{"compound": "Si7Ge4Sn3", "space_group": "Cm, monoclinic", "method": "PBE", "volume per atom [Å³ per atom]": 24.3}
{"compound": "MgZnSi2O6", "space_group": "R3", "system": "on the lattice of MgZnGe2O6", "method": "revPBE", "mh* (harmonic average over directions) [m0]": 1.899}
{"compound": "MgGa2N2F2", "space_group": "F-43m, cubic", "method": "PW91", "remark": "doubtful: it includes the strain energy of another functional's geometry", "formation enthalpy [eV atom⁻¹]": -1.34}
{"compound": "intermetallic RuCoAl2", "space_group": "Fm-3m, cubic", "system": "-1.6% [111] uniaxial strain", "method": "PBE", "volume per atom [Å³ per atom]": 12.5}
{"compound": "SnPbCd2Zn4Te8", "space_group": "Pm, monoclinic", "system": "(010) in-plane biaxial strain of -2.4%", "method": "PBE", "volume per atom [Å³ per atom]": 32.9}
{"compound": "TaNbC2", "space_group": "Pmm2", "method": "rev-vdW-DF2", "remark": "doubtful: it includes the strain energy of another functional's geometry", "relative energy taking the P-6m2 atomic ordering with 25% unlike-species pairs as zero [meV/atom]": 0.307}
{"compound": "AlB5N6", "space_group": "P-6m2, hexagonal", "method": "PBE+D3(BJ)", "calculated lowest direct bandgap [eV]": 3.674}
{"compound": "RuSi2", "space_group": "I4/mmm", "method": "r2SCAN", "remark": "doubtful: it includes the strain energy of another functional's geometry", "formation enthalpy [eV atom⁻¹]": -0.18, "observed": "RuSi2 (phase not stated): formation enthalpy = -16 kcal/mol (298 K)"}